Simulation summary

With transition-state theory on rev-vdW-DF2//r2SCAN+rVV10, we obtain for the reaction O-H* + TaCl5 → O-TaCl4* + HCl at a full inhibitor layer of (dimethylamino)trimethylsilane (bound by SiMe3(NMe2) + H* → SiC3H9* + C2H7N; 2.8 per nm²), less one molecule per cell, on a-SiO2 slab with 4.1 surface OH per nm² (1.45 nm² supercell, gas pressure 10 Pa) (remark: not checked against measurements; one patch of a glass that a learned potential made; the slab has a lower form; with estimated vibrations) a log10 of the net rate per site in s⁻¹ at 250 °C, ignoring competing reactions of -2.0, a log10 of the net rate per site in s⁻¹ at 400 °C, ignoring competing reactions of -1.7 and a log10 of the net rate per site in s⁻¹ at 550 °C, ignoring competing reactions of -1.4.

With scalar-relativistic r2SCAN, we obtain for an isolated pair of neutral C and Tc atoms (lowest electronic state found, spin-unrestricted) a ⟨S²⟩ value at R = 1 Å of 0.76, a ⟨S²⟩ value at R = 1.1 Å of 0.95, a ⟨S²⟩ value at R = 1.2 Å of 1.15, a ⟨S²⟩ value at R = 1.3 Å of 3.77 and a ⟨S²⟩ value at R = 1.4 Å of 3.78.

Calculations on the initial uptake of tetrakis(dimethylamido)hafnium after the inhibitor acetylacetone (enol) (100 Pa; a layer with a one-molecule gap in each cell wherever it stays) on bare W(110) vs. methylated amorphous SiO2 standing in for SiOCH, σ(Si-CH3) = 2.8 nm⁻², σ(OH) = 1.4 nm⁻² (precursor pressure of 10 Pa) with transition-state theory on rev-vdW-DF2//r2SCAN+rVV10 (no better than guessing on published processes) (remark: this method missed its lab check on sticking probabilities; first steps on ideal surfaces, not a film's selectivity; one patch of a glass that a learned potential made; the slab may have a lower form; this approach missed its lab check on selectivity; uptake on SiOCH may be too high; uptake on W(110) is rough) yield a log10(R_W(110)/R_SiOCH) for uptake at 150 °C of -5.6, a log10(R_W(110)/R_SiOCH) for uptake at 250 °C of -6.6 and a log10(R_W(110)/R_SiOCH) for uptake at 350 °C of -7.2.

Calculations on Ge-substituted InGaZnO4 (R3m, 25% of the Zn sublattice, 3.1×10²¹ cm⁻³) (crystalline, Ga and Zn in distinct layers, ordered neutral dopants, lattice constants fixed at pristine r2SCAN values, SOC neglected) with TASK on r2SCAN geometries (remark: not checked against measurements; the Fermi level is uncertain) yield a Fermi energy measured from the bottom of the conduction band of 2.574 eV.

With r2SCAN with half a core hole, we obtain for an O atom (neighbours Ga at 1.84 Å (which has 4 O), Zn at 1.94 Å (4 O), In at 2.14 Å (6 O); 3.08 Å from the defect) at an O vacancy (charge +2; the missing O was bonded to 1 Ga and 2 Zn; nearest metals Ga at 2.0 Å, Zn at 2.1 Å, Zn at 2.7 Å, Ga at 3.1 Å and Ga at 3.1 Å) in amorphous InGaZnO4 quenched at 3 K/ps (remark: such values missed their lab check; a learned potential made the glass; the structure isn't a minimum in HSE06; includes a lasting rearrangement of the glass) a defect-induced shift of the same atom's O K-edge onset of -0.36 eV and a centre-of-gravity shift of the O K-edge absorption spectrum with respect to the same atom in the defect-free cell of -0.10 eV.

Calculations on the reaction CH3N(C)CHCH2N(CH2)CH2* → CH3N(C)CHCH2* + CH2NCH2* on Al/Co-terminated CoAl(110) with r2SCAN+rVV10//rev-vdW-DF2 (remark: not checked against measurements; the slab's lower magnetic state isn't used) yield a surface reaction energy ΔE, each adsorbate in its own cell of -0.51 eV.

With PBE0-D3(BJ)//ωB97X-D3(BJ), we obtain for the reaction SiCl2(OSiH3)(g) + e⁻ → SiCl2(g) + SiH3O⁻(g) (remark: not checked against measurements) a thermodynamic threshold (T = 0 K) of 0.73 eV.

With ωB97M-V//ωB97X-D3(BJ), we obtain for electron-impact cracking of TiF2(OH) gas to TiF2⁺ + OH + 2e⁻ (remark: not checked against measurements) a thermodynamic threshold (T = 0 K) of 12.97 eV.

With r2SCAN on HSE06 geometries, we obtain for N on C's site next to P on C's site in 4H-SiC (P63mc) (4H polytype, charge +1, spin 1/2, on the hexagonal site of C and the hexagonal site of C, about C1 symmetry, nucleus: Si with 3 C at 1.86 to 1.87 Å and 1 N at 1.88 Å, 3.14 Å from the atom with the most spin) (remark: sensitive to the k-mesh) a ∫(ρ↑ − ρ↓) dV over the atom's Voronoi cell of 0.020 electrons.

With r2SCAN+rVV10, we obtain for single Rh adatom on freestanding single-layer h-BN with an B-centred tetravacancy (central B and its three neighbours removed) (remark: this method missed its lab check) an E_ads at the most favorable site, referenced to the isolated atom, positive for binding of 4.65 eV, a most favourable site energy per Rh atom relative to bulk Rh of 1.14 eV and a ΔE_min (ref. adatom on pristine sheet) of -3.65 eV.

Calculations on B on Si's site next to Pt on Si's site in diamond cubic Si (Fd-3m) (charge 0, spin 1/2, about C3v symmetry, nucleus: Pt with 1 B at 2.16 Å and 3 Si at 2.38 Å, part of the defect, 2.16 Å from the atom with the most spin) with DD-PBE0 on HSE06 geometries (remark: transition-metal guests' couplings missed their lab check) yield an average of the three principal values of the ¹⁹⁵Pt hyperfine tensor of 1245 MHz and an axial hyperfine parameter b for platinum-195 (defined by A∥ = a + 2b) of 228 MHz.

With r2SCAN+rVV10 on rev-vdW-DF2 geometries, we obtain for an ordered monolayer of the thiol C10H5F17S (R-SH → RS* + H*, R = 1H,1H,2H,2H-perfluorodecyl, H* on a surface anion) on bare monoclinic HfO2(001) (2.53 molecules per nm², 2 per cell) (remark: not checked against measurements) an average reaction energy per adsorbate (uncoated surface and gas as reference, negative = favourable) of -2.70 eV.

Calculations on surface decomposition of Ti(C2H5)(CH3)Cl2* to Ti(C2H4)(CH3)Cl2* + H* on the Al termination of Al3Ti(110) with rev-vdW-DF2 (remark: further bonds break past the saddle) yield a r(C···H) of the scissile bond in the transition structure of 1.58 angstrom, a magnitude of the TS imaginary frequency with the slab atoms held fixed of 492 1/cm, a q_Bader(ads) at the TS of -1.52 e and a zero-point energy correction to the forward activation energy of -0.12 eV.

With PBEsol, we obtain for Rh_3/β-Si3N4(10-10), NH2 density 4.5 nm⁻², NH density 4.5 nm⁻² (most stable configuration found, no reaction with the surface) (remark: the same calculation in r2SCAN+rVV10 missed its lab check; may include a change of the surface itself; the flat form isn't level) an energy per atom relative to the bulk metal of 2.94 eV and an Eb/n relative to isolated gas-phase atoms (positive = bound) of 3.73 eV.

With DD-PBE0 on HSE06 geometries, we obtain for a F(O) center in hexagonal lanthana (P-3m1) (charge 0, spin 1/2, on the O site with 6 La at a mean 2.73 Å, about C3v symmetry, nucleus: La with 7 O at 2.33 to 2.75 Å, 3.86 Å from the atom with the most spin, mean of 3 alike) (remark: hardly checked against measurements for such a metal; this charge is never the stable one; the defect's images may have set the spin's place; the orbital term is left out, and may be large; the isotropic part lacks core polarization) a ¹³⁹La Fermi contact hyperfine coupling of 15.5 MHz and an anisotropic ¹³⁹La hyperfine coupling constant b (A∥ = a + 2b) of 0.32 MHz.

With LC-ωPBE-D3(BJ)/SMD//B3LYP-D4, we obtain for the aqueous oxidation of the Ge-Ge bond of GeH(SiH3)2-GeH3 (a cluster model of SiGe) by H2O2 (3 further explicit waters, etchant at 1 mol/L, one-step oxidation) (remark: this method missed its lab check; the change with temperature is unreliable; B3LYP-D4 and ωB97M-V disagree, so the saddle may be misplaced; ωB97M-V's barriers for Ge and SiGe are far above those from measured etch rates) a log10 of the Eyring rate constant per bond (s⁻¹) at 80 °C and 1 M etchant of -20.6.

Calculations on the gas-phase reaction Os(CO)3 → Os(CO)2 + CO with CCSD(T)//PBE0-D3(BJ) (remark: spin-orbit coupling is treated only roughly; a ground state's spin is unsure) yield a ΔH_diss(298 K) of the bond of 203.4 kJ/mol.

Calculations on decomposition of adsorbed Al(CH3)F to adsorbed AlF and adsorbed CH3 on the Mo(110) surface with optB88-vdW//rev-vdW-DF2 (remark: the same calculation in rev-vdW-DF2 missed its lab check; no saddle, as the path falls straight to the products) yield a barrier along the proposed path, relative to the adsorbed reactant of 0.14 eV.

With PBE0-D3(BJ)//ωB97X-D3(BJ), we obtain for the gas-phase dissociative electron attachment e⁻ + PGMEA → CH3OCH2CHCH3 + OAc⁻ (parent molecule: 1-methoxy-2-propyl acetate) (remark: not checked against measurements) a thermodynamic threshold (T = 0 K) of 0.55 eV.

Calculations on Rh/Rh(111), single adatom at a B-type step with alternating Rh and In edge atoms with transition-state theory on PBEsol (remark: the same calculation in r2SCAN+rVV10 missed its lab check on barriers; the adatom is metastable, as it's lower once it enters or rearranges the surface; the added element's arrangement is assumed; the prefactor is assumed, and may be tenfold off) yield a push-out rate per path for descending the step at 25 °C of 1.9e+08 s⁻¹, a push-out rate per path for descending the step at 100 °C of 1.2e+09 s⁻¹, a push-out rate per path for descending the step at 250 °C of 1.1e+10 s⁻¹ and a push-out rate per path for descending the step at 400 °C of 3.5e+10 s⁻¹.

With HSE06 (partly with r2SCAN force constants) + T-matrix and Boltzmann transport, we obtain for a Ga(B) center in c-boron nitride (uncharged defects, concentration 1×10^20 cm^-3) (remark: the same calculation in r2SCAN missed its lab check) a phonon thermal conductivity degradation (T = 300 K) of 59 % and a defect contribution to the thermal resistivity at 300 K of 1.6 m K/kW.

With PBE0-D3(BJ)/SMD//B3LYP-D4, we obtain for Si nitride Si-N bond cleavage by OH⁻ (Si(OH)3-NH2 cluster, aqueous phase) (associative attack at 1 molar etchant, with 4 more water molecules included explicitly) (remark: this method missed its lab check) a Gibbs free energy of the fourth transition state (Si-N bond cleavage) relative to the separated reactants at 25 °C of -4.9 kJ/mol and a Gibbs free energy change from the separated reactants to the product complex at 25 °C of -51.5 kJ/mol.

Calculations on polar orthorhombic (Pca21) ZrO2 with La on 6.25% of the cation sites, Ce on 3.12% of the cation sites and compensating vacancies on 1.56% of the O sites (stress-free, one quasi-random Zr29La2CeO63 cell) with r2SCAN+rVV10 (remark: not checked against measurements) yield a bulk modulus (Voigt–Reuss–Hill average) of 198 GPa and a Hill shear modulus, GH of 94 GPa.

Calculations on the gas-phase dissociative ionization e⁻ + BeBr2 → BeBr⁺ + Br + 2 e⁻ with B2GP-PLYP-D3(BJ)//ωB97X-D3(BJ) (remark: not checked against measurements) yield a thermodynamic threshold (T = 0 K) of 13.26 eV.